Calculated properties

## 4H-SiC (P63mc), P on Si's site next to interstitial O
hybrid DFT (HSE06) results
binding energy (positive if they attract) (P_Si(+1) + O_i(0) → P_Si–O_i(+1)): 0.26 eV
binding energy (positive if they attract) (P_Si(+1) + O_i(-2) → P_Si–O_i(-1)): 0.71 eV

## CaIr2P2 (P3221), (0001) face, outermost layer Ir, subsurface P, from the bulk band edges
hybrid DFT (HSE06) results
electron affinity: 3.96 eV

## BiO9Ta3 (P21/m), (10-2) face, outermost layer 2 O, subsurface 2 O and O
DFT (r2SCAN) results
outer atoms move out from slab middle (O): -0.10 Å

## RbCaFe4As4 (P4/mmm), (001) surface, ending in half a plane of Rb over As
DFT (r2SCAN) results
moment within spheres of topmost atoms (Fe): 2.86 μB